[DFT-HSE06] Cd4SeS3 in Pmn21: net magnetic moment = 0.00 μB per atom